DFT results

[r2SCAN on HSE06 geometries] diamond-cubic Ge (space group Fd-3m), Cu on a lattice site, at the measured lattice, charge 0, spin 1/2, about Cs symmetry, nucleus: Ge with 1 Cu at 2.36 Å and 3 Ge at 2.43 to 2.48 Å, 2.36 Å from the atom with the most spin, mean of 2 alike (remark: probably depends on the cell's size; sensitive to the k-mesh; rough, as it's sensitive to the k-mesh; the isotropic part lacks core polarization): isotropic component of the germanium-73 hyperfine tensor = -34.3 MHz, ⁷³Ge anisotropic hf coupling A_aniso (A∥ = A_iso + 2A_aniso) = -6.24 MHz
[r2SCAN on HSE06 geometries] tetragonal GeO2, Cr substitutional on Ge, charge +1, spin 1/2, about D2h symmetry, nucleus: Ge with 6 O at 1.86 to 1.92 Å, 3.44 Å from the atom with the most spin, mean of 4 alike (remark: the isotropic part lacks core polarization): isotropic component of the germanium-73 hyperfine tensor = -2.05 MHz, ⁷³Ge anisotropic hf coupling A_aniso (A∥ = A_iso + 2A_aniso) = -0.12 MHz